DFT results

With r2SCAN meta-GGA, we obtain for CaZn3Ge2 in C2/m, No. 12 an enthalpy of formation of -0.26 eV per atom.